DFT results

## MgS in F-43m
a fit to the RPA's screening (on r2SCAN's bands) results
inverse screening radius: 1.19 Å⁻¹

## CaAl2S4 in I-4
a fit to the RPA's screening (on r2SCAN's bands) results
inverse screening radius: 1.23 Å⁻¹